DFT results

[DFT-PBE] Hf2Zr2AuCu (C2/m) (remark: doubtful: it includes the strain energy of another functional's geometry): formation energy = -0.28 eV atom⁻¹
[DFT-r2SCAN] vacancy-ordered double perovskite Cs2SnI6 (remark: doubtful: it includes the strain energy of another functional's geometry): formation energy = -1.22 eV atom⁻¹
[DFT-r2SCAN] Cd4Mg3ZnSe3Te5 (Pm): formation energy = -0.83 eV atom⁻¹
[DFT-PBEsol] Rh2S3 (R-3c) (remark: doubtful: it includes the strain energy of another functional's geometry): formation energy = -0.57 eV atom⁻¹ [experimental value: Rh2S3 (Pbcn): formation enthalpy = -262.47 kJ/mol (298 K)]
[PBE+D3] CdIn (P4/nmm) (remark: doubtful: it includes the strain energy of another functional's geometry): formation energy = 0.00 eV atom⁻¹
[r2SCAN+rVV10] SnC2Si9 (Cm) (remark: doubtful: it includes the strain energy of another functional's geometry): formation energy = 0.42 eV atom⁻¹
[DFT (LDA)] Ga2AsI (Cm) (remark: doubtful: it includes the strain energy of another functional's geometry): formation energy = -0.27 eV atom⁻¹
[revPBE] In2PAs (Cm) (remark: doubtful: it includes the strain energy of another functional's geometry): formation energy = -0.24 eV atom⁻¹
[SevenNet-0 (machine-learned potential)] MnCoB2 (Pmc21): formation energy = -0.44 eV atom⁻¹
[DFT-r2SCAN] Al2AsP (Pmc21) (remark: doubtful: it includes the strain energy of another functional's geometry): formation energy = -0.68 eV atom⁻¹
[r2SCAN+D3(BJ)] WMoO4 (Cm), isolated sheet, 1-layer-thick film: formation energy = -1.99 eV atom⁻¹
[PBE+D3] Cd3Zn2Se4Te (Cm) (remark: doubtful: it includes the strain energy of another functional's geometry): formation energy = -0.54 eV atom⁻¹
[DFT-PBE] AlRhTa2O8 (Imm2) (remark: doubtful: it includes the strain energy of another functional's geometry): formation energy = -2.35 eV atom⁻¹
[r2SCAN+D3(BJ)] InGaAl2O6 (Cm) (remark: doubtful: it includes the strain energy of another functional's geometry): formation energy = -2.65 eV atom⁻¹
[DFT-PBE] Ti2PdZn (P4mm): formation energy = -0.42 eV atom⁻¹
[DFT-r2SCAN] LiH (Fm-3m): formation energy = -0.47 eV atom⁻¹ [experimental value: formation enthalpy = -89.3 kJ/mol (rock-salt, 298 K)]
[DFT-PBEsol] PtPdSi2 (Pmn21) (remark: doubtful: it includes the strain energy of another functional's geometry): formation energy = -0.67 eV atom⁻¹
[DFT-r2SCAN] Zr3VN4 (Cmmm) (remark: doubtful: it includes the strain energy of another functional's geometry): formation energy = -1.74 eV atom⁻¹
[optB88-vdW] Ta2ZrN3 (P-62m) (remark: doubtful: it includes the strain energy of another functional's geometry): formation energy = -1.56 eV atom⁻¹
[DFT-PBE] Ag2GeS3 (Cmc21) (remark: doubtful: it includes the strain energy of another functional's geometry): formation energy = -0.22 eV atom⁻¹ [experimental value: formation enthalpy = -198 kJ/mol, or -0.342 eV/atom (298 K, EMF)]
[TPSS] TiSn3S4TeSe3 (Cm) (remark: doubtful: it includes the strain energy of another functional's geometry): formation energy = -0.55 eV atom⁻¹
[DFT-PBE] Y2Al2GeSi (Amm2) (remark: doubtful: it includes the strain energy of another functional's geometry): formation energy = -0.67 eV atom⁻¹
[revTPSS] TaNb2Si6 (C222) (remark: doubtful: it includes the strain energy of another functional's geometry): formation energy = -0.68 eV atom⁻¹
[PBE+D3(BJ)] Ca3Hg3AsP2 (P-62m) (remark: doubtful: it includes the strain energy of another functional's geometry): formation energy = -0.62 eV atom⁻¹